| Formula | Case | Theory | Remark | Result |
|---|---|---|---|---|
| (001)Si/SiO$_{2}$ structure (model no. 2) | regular Si-Si bond with added Cl (charge 0; spin moment 1 μB; 1.0 Å into the Si from the interface; nearest its centre are Si at 0.9 Å, Cl at 1.7 Å and Si at 1.9 Å) in a stack | PBEsol on HSE06 geometries | atoms' shifts narrowly missed their lab check; one small model of the interface; the named bond stays whole, and another breaks | defect-induced initial-state Si 2p core-level shift for one atom 4.1 Å from the defect center -0.11 eV; defect-induced initial-state O 1s core-level shift for one atom 4.5 Å from the defect center -0.11 eV; defect-induced initial-state Si 2p core-level shift for one atom 4.7 Å from the defect center 0.01 eV; defect-induced initial-state O 1s core-level shift for one atom 4.7 Å from the defect center 0.01 eV; defect-induced initial-state Si 2p core-level shift for one atom 4.9 Å from the defect center 0.00 eV; defect-induced initial-state O 1s core-level shift for one atom 5.0 Å from the defect center -0.08 eV |
| slab of Al$_{0.25}$Ga$_{0.75}$N with Si$_{3}$N$_{4}$-covered polar faces | Si dangling bond (backed by three N) (charge -1; 5.2 Å into the amorphous Si3N4 from the interface at the N face (000-1) of Al0.25Ga0.75N; nearest its centre are Si at 0.0 Å, N at 1.8 Å and N at 1.8 Å) in a stack | PBEsol on HSE06 geometries | atoms' shifts narrowly missed their lab check; one small model of the interface | defect-induced initial-state Si 2p core-level shift for one atom 0.0 Å from the defect center -1.24 eV; initial-state ΔBE(N 1s) due to the defect (avg. of 2 atoms, 1.8 Å from defect center) -0.70 eV; defect-induced initial-state N 1s core-level shift for one atom 1.9 Å from the defect center -1.04 eV; defect-induced initial-state Si 2p core-level shift for one atom 2.5 Å from the defect center -0.61 eV; defect-induced initial-state Si 2p core-level shift for one atom 2.7 Å from the defect center -0.50 eV; defect-induced initial-state Si 2p core-level shift for one atom 2.9 Å from the defect center -0.56 eV |
| HfO$_{2}$/SiO$_{2}$ on Si$_{0.5}$Ge$_{0.5}$(001) pseudomorphically strained to Si | interstitial H (charge -1; 7.2 Å into the Si0.5Ge0.5 from the Si0.5Ge0.5/SiO2 interface at the channel's upper face; nearest its centre are H at 0.0 Å, Si at 1.6 Å and Si at 2.3 Å) in a stack | PBEsol on HSE06 geometries | atoms' shifts narrowly missed their lab check; one small model of the interface; the alloy is an ordered stand-in | defect-induced initial-state Si 2p core-level shift for one atom 1.6 Å from the defect center -0.40 eV; defect-induced initial-state Si 2p core-level shift for one atom 2.3 Å from the defect center -0.24 eV; defect-induced initial-state Si 2p core-level shift for one atom 2.5 Å from the defect center -0.25 eV; defect-induced initial-state Ge 2p core-level shift for one atom 2.6 Å from the defect center -0.26 eV; defect-induced initial-state Si 2p core-level shift for one atom 2.7 Å from the defect center -0.46 eV; initial-state ΔBE(Ge 2p) due to the defect (avg. of 2 atoms, 2.7 Å from defect center) -0.34 eV |